DFT results

With PBE+D3(BJ), we obtain for a freestanding sheet of TiSnSe4 in #12 (2 layers thick) an average DOS within approximately ±0.2 eV of the Fermi level of 0.223 states/eV per atom. Calculations on the (100) surface of FeCo2Ni2 in C2/m (14.2 Å film) with r²SCAN yield an average DOS within approximately ±0.2 eV of the Fermi level of 0.913 states/eV per atom, a spin polarization P close to the Fermi level of -67.94 % and a maximum atom-resolved spin moment of 2.953 μB. Calculations on Ti2SiGe3 in #5 with PW91 yield an average DOS within approximately ±0.2 eV of the Fermi level of 0.370 states/eV per atom. Calculations on YNi2B2C in #139 with GGA-PBE yield an average DOS within approximately ±0.2 eV of the Fermi level of 0.494 states/eV per atom. With GGA-PBEsol, we obtain for a thin film exposing the (11-20) face of Ti (thickness ≈ 9 Å, Ta substituted for the outermost Ti) an average DOS within approximately ±0.2 eV of the Fermi level of 1.574 states/eV per atom. With DFT-LDA, we obtain for a freestanding sheet of ZrSnS2Se2 in #6 (2 layers thick) an average DOS within approximately ±0.2 eV of the Fermi level of 0.193 states/eV per atom. Calculations on a δ-WN(11-20) slab in #187 (4.3 Å slab) with GGA-PBEsol yield an average DOS within approximately ±0.2 eV of the Fermi level of 0.647 states/eV per atom. Calculations on the (10-10) surface of NiAs-type PtSn in P63/mmc (7.1 Å film) with WC yield an average DOS within approximately ±0.2 eV of the Fermi level of 0.499 states/eV per atom.